First-principles data

We ran hybrid DFT (HSE06) on BaSrCu2S3 [P21] and found that its calculated minimum direct energy gap is 1.83 eV and its mass per unit volume is 4.77 g/cm^3. We ran DFT (r2SCAN) on Hf2MnCo [P4/mmm] and found that its volume is 15.6 Å3/atom. When ZnTiN2 [Pmc2_1] is calculated with DFT (r2SCAN), the formation energy per atom is -1.06 eV/atom. When Ca3N2 [C2/m] is calculated with DFT (r2SCAN), the G is 28 GPa and the elastic modulus is 73 GPa.